Computed values

| formula | space group | functional | result |
|---|---|---|---|
| Ba2YMn2F11 | P32 | r2SCAN+U | effective mass of electrons in the (001) plane 0.60 m0; electron effective mass along the c axis 0.62 m0 |
| Rb2LaCeO4 | No. 10 | r2SCAN+U | m_e* at 8° from c 0.65 m0; electron effective mass m* along a direction tilted 8° from the reciprocal axis a* 0.75 m0; electron effective mass along [010] 0.78 m0 |
| Cu5Co19O32 | No. 8 | r2SCAN+U | electron effective mass along [010] 8.1 m0; electron mass parallel to the a-axis 10 m0 |
| VOI | No. 59 | r2SCAN+U+rVV10 | electron effective mass along [010] 1.6 m0; electron mass parallel to the a-axis 2.4 m0 |
| RbC4N5 | No. 14 | r²SCAN | electron effective mass along [010] 5.0 m0; electron effective mass along the c axis 7.0 m0 |
| YbYGe2O7 | No. 5 | r²SCAN | electron effective mass at 11° from the normal to the ab plane 26 m0; electron effective mass along [010] 43 m0 |
| K4NaCuO2S | No. 123 | r2SCAN+rVV10 | effective mass of electrons in the (001) plane 0.88 m0; electron effective mass along the c axis 0.49 m0 |
| Li2CaThTe4 | No. 10 | r2SCAN+rVV10 | electron effective mass along [010] 0.41 m0; effective electron mass m*_e (∥ [101]) 0.42 m0; electron m* at 2° relative to [10−1] 3.4 m0 |
| Pd2HfF8 | No. 12 | r²SCAN | electron effective mass along the c axis 3.2 m0; electron effective mass along [010] 12 m0 |
| C15H14N2O2S | No. 2 | r2SCAN+rVV10 | electron mass parallel to the a-axis 4.4 m0; electron effective mass along [010] 30 m0 |
| CdGeO3 | No. 15 | r²SCAN | electron effective mass at 18° from the normal to the ab plane 0.26 m0; electron effective mass at 18° from the a axis 0.30 m0; electron effective mass along [010] 0.31 m0 |
| C16H14N2O4S | No. 2 | r2SCAN+rVV10 | effective electron mass m*_e (∥ [1−10]) 5.7 m0; electron effective mass at 19° from the normal to the ab plane 45 m0 |
| BiSeAt | P3m1 | r2SCAN+rVV10 | effective mass of electrons in the (001) plane 0.46 m0; electron effective mass along the c axis 0.91 m0 |
| C14H18F2N6O6 | No. 2 | r2SCAN+rVV10 | electron m* at 3° relative to [1−10] 2.2 m0; electron m* at 12° relative to [110] 21 m0 |
| LiTlMnCl4 | No. 11 | r2SCAN+U+rVV10 | electron effective mass along [010] 1.3 m0; electron effective mass m* along a direction tilted 5° from the reciprocal axis a* 1.8 m0; m_e* at 5° from c 2.8 m0 |
| β-GaAlO3 | - | r²SCAN | m_e* at 13° from c 0.32 m0; electron effective mass m* along a direction tilted 13° from the reciprocal axis a* 0.37 m0; electron effective mass along [010] 0.38 m0 |
| LiAl(SeO4)2 | No. 12 | r²SCAN | electron effective mass along [010] 0.42 m0; electron effective mass at 19° from the a axis 0.74 m0; electron effective mass at 19° from the normal to the ab plane 0.85 m0 |
| CsBaRhO3 | No. 12 | r²SCAN | electron effective mass along [010] 3.5 m0; electron effective mass at 17° from the a axis 16 m0; electron effective mass at 17° from the normal to the ab plane 31 m0 |
| LiCa2ReN4 | No. 11 | r²SCAN | m_e* at 11° from c 0.69 m0; electron effective mass along [010] 0.77 m0; electron effective mass m* along a direction tilted 11° from the reciprocal axis a* 2.2 m0 |
| hexagonal Ga2S3 | - | r²SCAN | effective mass of electrons in the (001) plane 0.36 m0; electron effective mass along the c axis 0.23 m0 |
| Co2In2O7 | No. 141 | r2SCAN+U | effective mass of electrons in the (001) plane 1.2 m0; electron effective mass along the c axis 0.71 m0 |
| CsCrO3Cl | Pnma | r²SCAN | electron mass parallel to the a-axis 8.2 m0; electron effective mass along the c axis 8.8 m0; electron effective mass along [010] 19 m0 |
| MnCrV4O12 | P1 | r2SCAN+U | electron effective mass at 4° from the a axis 5.3 m0; electron effective mass at 4° from the normal to the ab plane 34 m0 |
| C11H17CoNO7S2 | No. 15 | r2SCAN+rVV10 | electron effective mass along [010] 43 m0 |